Computed values

formula  space group  system  method  remark  result
SrCa2Mg2Ga2(11-20) surface  R-3m  d_slab = 9.7 Å  r2SCAN+SOC  -  computed energy gap 0.00 eV
TiSi2O6  Cc  -  DFT-PBEsol  doubtful  hole conductivity effective mass (directional harmonic mean) 2.864 m0
Cd2Hg2ZnS5  I-4m2  -  SevenNet-l3i5+D3(BJ) (machine-learned potential)  without LO-TO splitting  ω_max(Γ) 288 cm⁻¹
Co5PdHfGe4  Amm2  -  hybrid DFT (HSE06)  -  E_form -0.08 eV per atom
Ga4Al2P3Sb3  Pm  B dopant on a Ga site (next to 1 P and 3 Sb), site fraction 1/8  PBEsol+D3(BJ)  doubtful: it includes the strain energy of another functional's geometry  ΔE_sub 0.89 eV
Tl2GeSe3  P-1  vanadium dopant on a Ge site, site fraction 1/6  DFT (r2SCAN)  -  total spin moment ms of the cell 1 μB; largest local spin magnetic moment μ_spin 1.032 μB
Ta5Te2  -  Sb substituting for Ta (next to 13 Ta and 1 Te) in a sheet, 1 in 20  DFT (r2SCAN)  -  lattice parameter a 3.442 Å; thickness between the outermost atoms 9.546 Å; avg. dopant–NN distance (14 neighbors) 3.125 Å; relative variation of the area per atom -0.945 %
InSnBr3(10-10) surface  R-3  d_slab = 8.9 Å  optPBE-vdW  -  electron affinity (EA) 3.28 eV
TaCo2Al  Fm-3m  Au substituting for Co, 1 in 16  DFT (LDA)  doubtful: it includes the strain energy of another functional's geometry  ΔE_sub 1.75 eV
Pd3Sn2S2  I213  Te dopant on a S site, site fraction 1/8  BEEF-vdW  -  ΔE_sub 0.45 eV
MoP  I41md  (110) surface, 6.8 Å film  DFT-PBEsol  -  work function φ 4.39 eV
VB(110) surface  I41/amd  d_slab = 4.2 Å  DFT-PBEsol  -  work function φ 4.72 eV
LaCoGe3(100) surface  I4mm  d_slab = 6.5 Å  r2SCAN+rVV10  -  N(E) within ~0.2 eV of EF 0.471 states/eV per atom
HfMn4In  F-43m  Ta substituting for Hf, 1 in 4  DFT-PBEsol  -  ΔE_sub 0.24 eV
VPd6CuAu  Cm  -  hybrid DFT (HSE06)  -  net spin moment 0.23 μB per atom
Pt3Au2  P-3m1  neutral Pt vacancy (next to 6 Au and 6 Pt), 35-atom cell, Au-rich  hybrid DFT (HSE06)  doubtful: it includes the strain energy of another functional's geometry  defect formation enthalpy ΔHf 1.42 eV